Simulation summary

compound & case & functional & remark & integrated IR absorption intensity per cell, polarised along the surface normal [km/mol] \\
\hline
(2×1)-reconstructed Si0.5Ge0.5(001) surface terminated with hydrogen except at the reaction site & band of the Si-Si stretch of SiH3 bonded to Si (mixed with the motion of the slab's own bonds; 2 modes per cell) at the reacting site after the step Si2H6(g) → SiH3* + SiH3* (at the two atoms of one dimer (bare Si and bare Si)), computational cell 2.5 nm² in area & rev-vdW-DF2 & not checked against measurements; the product may have lower forms & 0.0 \\